Calculated properties

| Crystal | Symmetry | Method | Mean Se-site bond distance (CN = 3) [Å] |
|---|---|---|---|
| Hf1 Pt1 Se4 | P2/m, monoclinic | r2SCAN+D3(BJ) | 2.604 |